Q: What does PBEsol give for substitutional selenium on the phosphorus site (site 2 of 2) in monoclinic In5P2As3 (space group Cm) (1 in 6) (remark: doubtful)?
A: The substitution energy E_sub is -0.1 eV.

Q: What does PBE give for Si substituting for P in BaZrP2O8 (space group P-3m1) (1 in 6) (remark: doubtful: it includes the strain energy of another functional's geometry)?
A: The substitution energy E_sub is 1.1 eV.

Task: estimate the PET-MAD-S 1.6 (machine-learned potential) result for substitutional titanium on the zirconium site in hexagonal ZrTaN2 (space group P-6m2) (1 in 9).
Answer: substitution energy E_sub 0.1 eV

Task: estimate the PBE result for C substituting for N (next to 3 In and 3 Sc) in Sc2InN3 (space group P-3m1) (1 in 12).
Answer: substitution energy E_sub 3.2 eV

Q: What does SevenNet-0 (machine-learned potential) give for substitutional nitrogen on the oxygen site (site 3 of 6) in monoclinic Al3GaO6 (space group Cm) (1 in 24)?
A: The substitution energy E_sub is 5.2 eV.

Q: What does PBE give for substitutional tantalum on the hafnium site in hexagonal HfZr (space group P-6m2) (1 in 18) (remark: doubtful: it includes the strain energy of another functional's geometry)?
A: The substitution energy E_sub is 0.6 eV.

Task: estimate the MACE-MPA-0 (machine-learned potential) result for I substituting for S in HgS (space group P3221) (1 in 12).
Answer: substitution energy E_sub 0.0 eV

Task: estimate the PBEsol result for substitutional nitrogen on the selenium site (site 2 of 5) in triclinic Zn6SSe5 (space group P1) (1 in 10).
Answer: substitution energy E_sub 2.5 eV